Mg3AuN (magnesium gold nitride) (#221), O_N, 1 in 8 by SevenNet-0 (machine-learned potential) -> energy of substitution -1.82 eV
CoSb2O6 (#162) by hybrid DFT (HSE06) (remark: not the ground state) -> magnetic moment 0.33 μB per atom
Ca2Mn2O2SSe (#1), neutral V_O (site 2 of 2), 32-atom cell by r2SCAN+rVV10 -> net magnetic moment of the simulation cell (spin only) 0.000 μB, max. atomic spin moment ms 4.095 μB
BaNi4Au8 intermetallic (#139), neutral Ni_i, 26-atom cell by hybrid DFT (HSE06) -> density of states within about 0.4 eV of the Fermi energy 0.430 states/eV per atom
TlPO3 (#14), (001) facet, 6.0 Å film by HSE12s -> computed band gap 5.29 eV
Nb2WSi2 (niobium tungsten silicide) (#127) by MS-PBEl (remark: doubtful: it includes the strain energy of another functional's geometry) -> E_f -0.46 eV per atom
Ta2Mo3 intermetallic (#123), Nb_Mo (site 2 of 4), 16.7% Nb by hybrid DFT (HSE06) -> density of states within about 0.4 eV of the Fermi energy 0.622 states/eV per atom
BaAu2GaAl intermetallic (#129), (100) facet, 4.6 Å film by DFT (PBEsol) -> density of states within about 0.2 eV of the Fermi energy 0.681 states/eV per atom
La2PdIn2 intermetallic (#12), (001) facet, 11.3 Å film by DFT (PBEsol) -> surface energy σ 0.81 J/m2
VW intermetallic (#227), (110) facet, 8.7 Å film by HISS -> density of states within about 0.2 eV of the Fermi energy 0.734 states/eV per atom
La3Pd2Si2N3 (#139), (100) facet, 3.9 Å film by r2SCAN+SOC -> density of states within about 0.2 eV of the Fermi energy 0.388 states/eV per atom
scheelite-type BaMoO4, (001) facet, 6.3 Å film by hybrid DFT (HSE06) -> mean nearest-neighbour distance 1.914 Å, extent of the slab's atomic coordinates along the surface normal 4.940 Å, separation of the closest pair of atoms 1.736 Å
Hf6N5 (C2/m), neutral N vacancy (site 2 of 3), 33-atom cell by DFT (r2SCAN) -> density of states within about 0.4 eV of the Fermi energy 0.351 states/eV per atom
LaYCu2O4 (lanthanum yttrium copper oxide) (#164), (11-20) facet, 7.3 Å film by vdW-DF3-opt2 -> ionization potential (IP) 4.09 eV
ZnSe (zinc selenide) (#160), (11-20) facet, 6.0 Å film by DFT (r2SCAN) -> surface energy σ 0.42 J/m2; vs experimental value: ZnSe (F-43m): surface energy 0.6 J/m² ((110) face, fracture energy, fracture experiments)
Ni2Cu13 intermetallic (#2), neutral Cu_Ni, 30-atom cell by DFT (LDA) -> density of states within about 0.4 eV of the Fermi energy 0.377 states/eV per atom
Mo3VS3Te5 (#1), neutral v_Te (site 4 of 5), 24-atom cell by rMS-RPBEl (remark: doubtful: the average over energy may be far from the value at the Fermi level itself, and can even change the other way) -> density of states within about 0.4 eV of the Fermi energy 0.253 states/eV per atom
Mg2HfSnO6 (R3), Lu substituting for Hf, 1 in 4 by WC -> net magnetic moment of the simulation cell (spin only) 0.999 μB, max. atomic spin moment ms 0.091 μB
Zr2Ta2Se7S (#156), far pair by HSE06+D3(BJ) (remark: doubtful: it includes the strain energy of another functional's geometry) -> pair binding energy (negative = bound) -0.154 eV
SrSnS2 (strontium tin sulfide) (#31) by WC -> computed width of the largest electronic gap close to EF 0.801 eV, computed energy gap between occupied and unoccupied states 0.801 eV
Mg2PtSn (P63/mmc), (11-20) surface, 11.5 Å film by DFT (PBEsol) -> E_vac − EF 4.13 eV
YRh6Si4 (yttrium rhodium silicide) (#187), neutral V_Rh (4-fold site), 33-atom cell, from the pure elements by PET-OMAD-S (machine-learned potential) -> defect formation enthalpy ΔHf 2.06 eV
GaS2 (gallium sulfide) (#2), free-standing 2D crystal, 2 layers by rVV10 -> average electron effective mass 0.37 m_e
Hf2TiS5Se (Cm) by HISS -> computed band gap 1.57 eV